Simulation summary

Task: estimate the r2SCAN meta-GGA result for the (001) surface of Ta6PdSn in Pmma (slab: large).
Answer: energy of hydrogen adsorption with the regularized-restored SCAN (r²SCAN) functional -0.11 eV

Q: What does r2SCAN meta-GGA give for the (0 0 1) C5CrTa5W surface in I4mm?
A: The energy of hydrogen adsorption with the regularized-restored SCAN (r²SCAN) functional is -0.31 eV, the energy of sulfur adsorption with the regularized-restored SCAN (r²SCAN) functional is -1.30 eV and the E_ads(H) − E_ads(S) (r2SCAN) is 0.99 eV.

Task: estimate the r2SCAN meta-GGA result for the (0 0 1) GaMo3Si5 surface in C2 (slab: large).
Answer: energy of hydrogen adsorption with the regularized-restored SCAN (r²SCAN) functional -0.25 eV

Task: estimate the r2SCAN meta-GGA result for Pd4Ti2Zn in I4/mmm (slab: large).
Answer: energy of hydrogen adsorption with the regularized-restored SCAN (r²SCAN) functional -0.52 eV

Q: What does r2SCAN meta-GGA give for IrNiSi in F-43m (remark: −0.92 eV on another face)?
A: The energy of hydrogen adsorption with the regularized-restored SCAN (r²SCAN) functional is -0.56 eV.

Task: estimate the r2SCAN meta-GGA result for the (0001) B4Mg3 surface in P63/mmc.
Answer: energy of hydrogen adsorption with the regularized-restored SCAN (r²SCAN) functional -0.27 eV, r²SCAN adsorption energy of CH3 0.63 eV and atomic hydrogen adsorption energy minus CH3 adsorption energy from the r²SCAN meta-GGA -0.90 eV

Q: What does r2SCAN meta-GGA give for the (10-14) surface of TiWC2 in R-3m (slab: large)?
A: The energy of hydrogen adsorption with the regularized-restored SCAN (r²SCAN) functional is -0.04 eV.

Q: What does r2SCAN meta-GGA give for the (010) surface of Ti4Nb2V2Re4Hg3 in Cmmm (slab: large)?
A: The energy of hydrogen adsorption with the regularized-restored SCAN (r²SCAN) functional is 0.65 eV.

Task: estimate the r2SCAN meta-GGA result for the (10-14) C2ScTa surface in R-3m (slab: large).
Answer: energy of hydrogen adsorption with the regularized-restored SCAN (r²SCAN) functional -0.75 eV, energy of chlorine adsorption with the regularized-restored SCAN (r²SCAN) functional -0.83 eV and E_ads(H) − E_ads(Cl) (r2SCAN) 0.07 eV

Q: What does r2SCAN meta-GGA give for the (0 0 1) CuN8S5Zr8 surface in P2/m (slab: large)?
A: The energy of hydrogen adsorption with the regularized-restored SCAN (r²SCAN) functional is -0.39 eV, the r²SCAN adsorption energy of OH is 0.65 eV and the atomic hydrogen adsorption energy minus OH adsorption energy from the r²SCAN meta-GGA is -1.04 eV.

Task: estimate the r2SCAN meta-GGA result for the (02-21) surface of LaMg2Ni9 in R-3m.
Answer: energy of hydrogen adsorption with the regularized-restored SCAN (r²SCAN) functional -0.85 eV, r²SCAN adsorption energy of CO -2.59 eV and atomic hydrogen adsorption energy minus CO adsorption energy from the r²SCAN meta-GGA 1.74 eV

Q: What does r2SCAN meta-GGA give for the (1 0 0) CdCo3N surface in Pm-3m?
A: The energy of hydrogen adsorption with the regularized-restored SCAN (r²SCAN) functional is -0.55 eV.